[r²SCAN+rVV10] bare C54-TiSi2(001), surface Ti atom (bonded to 8 Si, and to O of the adsorbate; level with the adsorbate-free surface's top heavy atom; one of 2 alike) beside intact adsorbed acetic acid, coverage 0.64 per nm² (remark: the thin slab distorts; the surface is metastable, as it has a lower form): length of the shortest titanium–silicon bond = 2.55 Å, length of the longest titanium–silicon bond = 2.92 Å, Ti(surface)-O(adsorbate) bond distance = 2.29 Å